Simulation summary

compound	symmetry	method	remark	result
Zn₃CdBe₄Te₈	No. 156	PET-MAD-S 1.6 (machine-learned potential)	without LO-TO splitting	highest phonon wavenumber at q = 0 (without LO–TO splitting) 478 cm^-1
TlMgKF₄	No. 107	SevenNet-l3i5 (machine-learned potential)	-	bulk modulus 38 GPa